DFT (r2SCAN) run on Na7Bi3Nb4O21 in R3, interstitial Cu atom (Cu_i) finished: binding energy for single-Cu insertion = 0.19 eV, relaxation volume Ω_rel of an interstitial copper atom = 20.4 Å³, change in the cell's net magnetic moment due to a single copper interstitial = 1 μB
DFT (r2SCAN) run on Mg6Ti9N16 in P2/m, interstitial Cu atom (Cu_i) (remark: may include the filling of a band) finished: binding energy for single-Cu insertion = -0.17 eV
DFT (r2SCAN) run on Li2PoO4 in P4122, interstitial Cu atom (Cu_i) (remark: may include the filling of a band) finished: binding energy for single-Cu insertion = 0.78 eV
r2SCAN+rVV10 run on ordered Hg0.125Cd0.875Te in F-43m, interstitial Cu atom (Cu_i) (remark: may include the filling of a band) finished: binding energy for single-Cu insertion = -1.65 eV
DFT (r2SCAN) run on Mg2Ti5N8 in C2/m, interstitial Cu atom (Cu_i) (remark: may include the filling of a band) finished: binding energy for single-Cu insertion = -0.16 eV
r2SCAN+rVV10 run on Cd14SnSe16 in Cm, interstitial Cu (remark: may include the filling of a band) finished: binding energy for single-Cu insertion = 0.12 eV
r2SCAN+rVV10 run on Cd3Te2Se in Cc, interstitial Cu atom (Cu_i) (remark: in a cell of 12 atoms, may include the filling of a band) finished: binding energy for single-Cu insertion = -2.04 eV
DFT (r2SCAN) run on Na8Bi3Nb4SbO24 in R3, interstitial Cu atom (Cu_i) finished: binding energy for single-Cu insertion = 0.50 eV, relaxation volume Ω_rel of an interstitial copper atom = 17.8 Å³, change in the cell's net magnetic moment due to a single copper interstitial = 1 μB
DFT (r2SCAN) run on PbZrO4 in P2/c, interstitial Cu finished: binding energy for single-Cu insertion = -1.13 eV, relaxation volume Ω_rel of an interstitial copper atom = 23.6 Å³, change in the cell's net magnetic moment due to a single copper interstitial = 1 μB
r2SCAN+rVV10 run on Mg2Sc7InTiTe14Se2 in R3m, interstitial Cu (remark: in a cell of 27 atoms, may include the filling of a band) finished: binding energy for single-Cu insertion = -0.02 eV
DFT (r2SCAN) run on Al2Cr3O12 in Pbcn, interstitial Cu atom (Cu_i) finished: binding energy for single-Cu insertion = -0.11 eV, relaxation volume Ω_rel of an interstitial copper atom = -11.2 Å³, change in the cell's net magnetic moment due to a single copper interstitial = 1 μB
DFT (r2SCAN) run on PbCd2O4 in Pbam, interstitial Cu (remark: may include the filling of a band) finished: binding energy for single-Cu insertion = -0.87 eV